K3SmTm2S6 (C2/m) was studied in r2SCAN+rVV10, where its nearest neighbours (Tm–S) equals 2.72 Å, its nearest neighbours (Sm–S) equals 2.80 Å and its nearest neighbours (K–S) equals 3.12 Å.
Within r2SCAN, Ba5In2Sb (I4/mcm) is found to have a nearest neighbours (In–In) of 2.91 Å, a nearest neighbours (Ba–In) of 3.64 Å and a nearest neighbours (Ba–Sb) of 3.80 Å.
Within r2SCAN+U, Ba2Co3F10 (C2/m) is found to have a nearest neighbours (Co–F) of 1.97 Å and a nearest neighbours (Ba–F) of 2.62 Å.
Ag3Zr2F14 (P-1) was studied in r2SCAN, where its nearest neighbours (Zr–F) equals 1.95 Å and its nearest neighbours (Ag–F) equals 2.02 Å.
Within r2SCAN, HoHg3 (P63/mmc) is found to have a nearest neighbours (Hg–Hg) of 3.11 Å and a nearest neighbours (Ho–Hg) of 3.11 Å.
Within r2SCAN+rVV10, Ca3InP (C2/m) is found to have a nearest neighbours (Ca–P) of 2.77 Å and a nearest neighbours (In–In) of 2.95 Å.
KLi3Fe(C2O4)3 (C2/c) was studied in r2SCAN+U, where its nearest neighbours (C–O) equals 1.24 Å, its nearest neighbours (Li–O) equals 2.00 Å, its nearest neighbours (Fe–O) equals 2.12 Å and its nearest neighbours (K–O) equals 2.99 Å.
Rb2PbSnSb2 (P3m1) was studied in r2SCAN+rVV10, where its nearest neighbours (Sn–Sb) equals 2.94 Å, its nearest neighbours (Pb–Sb) equals 2.97 Å and its nearest neighbours (Rb–Sb) equals 3.61 Å.
Within r2SCAN+rVV10, CsS3 (P-1) is found to have a nearest neighbours (S–S) of 2.03 Å and a nearest neighbours (Cs–S) of 3.50 Å.
AcSBr (P21/c) was studied in r2SCAN+rVV10, where its nearest neighbours (Ac–S) equals 2.93 Å and its nearest neighbours (Ac–Br) equals 3.16 Å.
Within r2SCAN+U, MgNiO3 (Pnma) is found to have a nearest neighbours (Ni–O) of 1.86 Å and a nearest neighbours (Mg–O) of 2.03 Å.
Within r2SCAN, Zr3Ir7Si4 (C2/m) is found to have a nearest neighbours (Ir–Si) of 2.32 Å, a nearest neighbours (Zr–Si) of 2.77 Å and a nearest neighbours (Zr–Ir) of 2.86 Å.
Mg2Cu3Au4 (C2/m) was studied in r2SCAN, where its nearest neighbours (Cu–Cu) equals 2.53 Å, its nearest neighbours (Cu–Au) equals 2.66 Å and its nearest neighbours (Mg–Au) equals 2.74 Å.
RaGd2CoO5 (Immm) was studied in r2SCAN+U, where its nearest neighbours (Co–O) equals 1.90 Å, its nearest neighbours (Gd–O) equals 2.29 Å and its nearest neighbours (Ra–O) equals 2.95 Å.
BiInV2O8 (P-3m1) was studied in r2SCAN, where its nearest neighbours (V–O) equals 1.62 Å, its nearest neighbours (In–O) equals 2.15 Å and its nearest neighbours (Bi–O) equals 2.41 Å.
Within r2SCAN+rVV10, C12H14N2NiO4 (C2/c) is found to have a nearest neighbours (N–H) of 1.03 Å, a nearest neighbours (H–C) of 1.08 Å, a nearest neighbours (C–O) of 1.27 Å, a nearest neighbours (C–C) of 1.39 Å and a nearest neighbours (Ni–O) of 2.04 Å.
Within r2SCAN, LiMg6ScO8 (P4/mmm) is found to have a nearest neighbours (Mg–O) of 2.06 Å, a nearest neighbours (Li–O) of 2.10 Å and a nearest neighbours (Sc–O) of 2.10 Å.
K3GdCl6 (P21/c) was studied in r2SCAN+rVV10, where its nearest neighbours (Gd–Cl) equals 2.66 Å and its nearest neighbours (K–Cl) equals 3.02 Å.
Within r2SCAN, LaAgZn (Pnma) is found to have a nearest neighbours (Ag–Zn) of 2.72 Å and a nearest neighbours (La–Ag) of 3.20 Å.
Mg3Rh2PtIn3 (P-62m) was studied in r2SCAN, where its nearest neighbours (Mg–Pt) equals 2.65 Å, its nearest neighbours (Mg–Rh) equals 2.76 Å and its nearest neighbours (Rh–In) equals 2.85 Å.
PtCrSe4 (C2/m) was studied in r2SCAN+rVV10, where its nearest neighbours (Cr–Se) equals 2.51 Å and its nearest neighbours (Pt–Se) equals 2.51 Å.
Li3Y3SnS8 (R-3m) was studied in r2SCAN, where its nearest neighbours (Sn–S) equals 2.59 Å, its nearest neighbours (Li–S) equals 2.69 Å and its nearest neighbours (Y–S) equals 2.71 Å.
Within r2SCAN, Sc2Mn2Si2C (C2/m) is found to have a nearest neighbours (Mn–C) of 1.82 Å, a nearest neighbours (Mn–Si) of 2.31 Å and a nearest neighbours (Sc–C) of 2.41 Å.
BaAsSe3 (Pna21) was studied in r2SCAN+rVV10, where its nearest neighbours (As–Se) equals 2.32 Å and its nearest neighbours (Ba–Se) equals 3.29 Å.
SrZnSb (C2/m) was studied in r2SCAN+rVV10, where its nearest neighbours (Zn–Zn) equals 2.56 Å, its nearest neighbours (Zn–Sb) equals 2.78 Å and its nearest neighbours (Sr–Sb) equals 3.23 Å.
MnRh6SiAs3 (P-6m2) was studied in r2SCAN, where its nearest neighbours (Rh–As) equals 2.40 Å, its nearest neighbours (Rh–Si) equals 2.47 Å and its nearest neighbours (Mn–As) equals 2.94 Å.
C7H8N2O2 (Cc) was studied in r2SCAN+rVV10, where its nearest neighbours (H–N) equals 1.01 Å, its nearest neighbours (C–H) equals 1.08 Å, its nearest neighbours (O–N) equals 1.25 Å, its nearest neighbours (C–N) equals 1.34 Å and its nearest neighbours (C–C) equals 1.37 Å.
SrMgAu2Si2 (P-3m1) was studied in r2SCAN, where its nearest neighbours (Au–Si) equals 2.51 Å, its nearest neighbours (Mg–Au) equals 2.86 Å and its nearest neighbours (Sr–Si) equals 3.30 Å.
CaBiCrO5 (Pbca) was studied in r2SCAN+U, where its nearest neighbours (Cr–O) equals 1.66 Å, its nearest neighbours (Bi–O) equals 2.12 Å and its nearest neighbours (Ca–O) equals 2.36 Å.
FeTiTe2 (Pmna) was studied in r2SCAN+rVV10, where its nearest neighbours (Fe–Fe) equals 2.43 Å, its nearest neighbours (Fe–Te) equals 2.60 Å and its nearest neighbours (Fe–Ti) equals 2.63 Å.
Within r2SCAN, MgAg2Al (P4/mmm) is found to have a nearest neighbours (Ag–Al) of 2.74 Å and a nearest neighbours (Mg–Ag) of 2.87 Å.
Within r2SCAN, TiNb3 (Fm-3m) is found to have a nearest neighbours (Nb–Nb) of 2.85 Å and a nearest neighbours (Ti–Nb) of 2.85 Å.